First-principles data

Calculations on an O atom (neighbours Ga at 1.84 Å (which has 5 O), Ga at 1.86 Å (4 O), Ga at 1.88 Å (5 O); 2.57 Å from the defect) at interstitial H (charge -1; as H on metal; nearest metals Ga at 1.6 Å, Ga at 2.8 Å, Ga at 2.9 Å, Ga at 3.0 Å and Ga at 3.2 Å) in Ga<sub>2</sub>O<sub>3</sub> with an amorphous structure with r2SCAN meta-GGA (remark: such values missed their lab check; a learned potential made the glass; usually not the lowest form at this charge) yield a quadrupole coupling C_Q of ¹⁷O of 3.58 MHz and a field-gradient asymmetry η of 0.12.
Calculations on an O atom (bonded to 2 In, 1 Ga and 1 Zn at 1.93 to 2.18 Å) in amorphous In-Ga-Zn-O (In:Ga:Zn = 4:2:3) (defect-free, melt-quenched sample 6) with HSE06 on r²SCAN geometries (remark: such values missed their lab check; a learned potential made the glass) yield a quadrupole coupling C_Q of ¹⁷O of 3.54 MHz.
Calculations on an O atom (bonded to 1 In, 1 Ga and 1 Zn; 3.69 Å from the defect) at an O vacancy holding one H (charge +1; as H on metal; the missing O was bonded to 3 In; nearest metals In at 2.0 Å, In at 2.2 Å, In at 2.3 Å, Ga at 3.2 Å and Zn at 3.6 Å) in low-density amorphous InGaZnO<sub>4</sub> (4.75 g/cm³) with HSE06 on r²SCAN geometries (remark: such values missed their lab check; a learned potential made the glass) yield a quadrupole coupling C_Q of ¹⁷O of 3.94 MHz.
With r2SCAN meta-GGA, we obtain for an O atom (bonded to 1 In, 1 Ga and 2 Zn; 3.45 Å from the defect) at interstitial H (charge -1; as H on metal; nearest metals Ga at 1.5 Å, Ga at 2.3 Å, Zn at 2.5 Å, Zn at 3.0 Å and Ga at 3.1 Å) in amorphous In-Ga-Zn-O (In:Ga:Zn = 1:1:4) (remark: such values missed their lab check; a learned potential made the glass; usually not the lowest form at this charge) a quadrupole coupling C_Q of ¹⁷O of 2.44 MHz and a field-gradient asymmetry η of 0.53.
Calculations on an O atom (bonded to 3 In and 1 Ga; 2.72 Å from the defect) at an O vacancy holding one H (charge -1; as H on metal; the missing O was bonded to 3 In and 1 Ga; nearest metals In at 2.0 Å, Ga at 2.1 Å, In at 2.5 Å, In at 3.3 Å and In at 3.6 Å) in amorphous In-Ga oxide (In:Ga = 3:1) with LAK on r²SCAN geometries (remark: such values missed their lab check; a learned potential made the glass; it may ionize in a larger cell; metals trap two of the electrons, and in HSE06 such forms are almost never as stable as charge +1; includes a lasting rearrangement of the glass) yield a quadrupole coupling C_Q of ¹⁷O of -2.65 MHz.
Calculations on an O atom (bonded to 1 In, 1 Ga and 2 Zn; 3.42 Å from the defect) at an O vacancy (charge +2; the missing O was bonded to 1 In and 3 Zn; nearest metals Zn at 2.0 Å, Zn at 2.0 Å, Zn at 2.3 Å, In at 2.4 Å and In at 3.3 Å) in amorphous In-Ga-Zn-O (In:Ga:Zn = 1:1:2) with LAK on r²SCAN geometries (remark: such values missed their lab check; a learned potential made the glass; includes a lasting rearrangement of the glass) yield a quadrupole coupling C_Q of ¹⁷O of 2.88 MHz.
Calculations on an O atom (bonded to 4 In at 2.10 to 2.41 Å) in amorphous In-Ga-Zn-O (In:Ga:Zn = 10:1:1) (defect-free, melt-quenched sample 1) with r²SCAN with semicore states (remark: such values missed their lab check; a learned potential made the glass) yield a quadrupole coupling C_Q of ¹⁷O of 2.57 MHz.
With r2SCAN meta-GGA, we obtain for an O atom (bonded to 2 In, 1 Ga and 1 Zn; 3.03 Å from the defect) at an O vacancy holding two H (charge +2; as one H on metal and a hydroxyl; the missing O was bonded to 3 In; nearest metals In at 2.0 Å, In at 2.3 Å, In at 2.6 Å, In at 2.9 Å and In at 3.3 Å) in amorphous In-Ga-Zn oxide (In:Ga:Zn = 5:1:6) (remark: such values missed their lab check; a learned potential made the glass) a quadrupole coupling C_Q of ¹⁷O of -1.27 MHz and a field-gradient asymmetry η of 0.77.
With HSE06 on r²SCAN geometries, we obtain for an O atom (bonded to 4 In at 2.10 to 2.29 Å) in In<sub>2</sub>O<sub>3</sub> with an amorphous structure (defect-free, melt-quenched sample 4) (remark: such values missed their lab check; a learned potential made the glass) a quadrupole coupling C_Q of ¹⁷O of 2.38 MHz.
Calculations on an O atom (bonded to 2 In, 1 Ga and 1 Zn at 1.89 to 2.39 Å) in amorphous In-Ga-Zn-O (In:Ga:Zn = 3:1:1) (defect-free, melt-quenched sample 1) with LAK on r²SCAN geometries (remark: such values missed their lab check; a learned potential made the glass) yield a quadrupole coupling C_Q of ¹⁷O of -3.33 MHz.
Calculations on an O atom (neighbours In at 2.10 Å (which has 5 O), In at 2.20 Å (6 O), In at 2.24 Å (6 O), In at 2.25 Å (6 O); 2.66 Å from the defect) at interstitial H (charge -1; as H on metal; nearest metals Zn at 1.7 Å, In at 2.3 Å, In at 2.4 Å, In at 2.5 Å and In at 3.0 Å) in amorphous In-Ga-Zn-O (In:Ga:Zn = 4:1:1) with HSE06 on r²SCAN geometries (remark: such values missed their lab check; a learned potential made the glass; usually not the lowest form at this charge; includes a lasting rearrangement of the glass) yield a quadrupole coupling C_Q of ¹⁷O of -2.52 MHz and a field-gradient asymmetry η of 0.32.
Calculations on an O atom (bonded to 1 In and 2 Ga; 3.02 Å from the defect) at an O vacancy holding one H (charge +1; as H on metal; the missing O was bonded to 2 In, 1 Ga and 1 Zn; nearest metals Ga at 1.7 Å, In at 2.1 Å, In at 2.6 Å, Zn at 2.6 Å and Ga at 3.7 Å) in amorphous In-Ga-Zn oxide (In:Ga:Zn = 1:3:2) with r2SCAN meta-GGA (remark: such values missed their lab check; a learned potential made the glass) yield a quadrupole coupling C_Q of ¹⁷O of 4.00 MHz and a field-gradient asymmetry η of 0.12.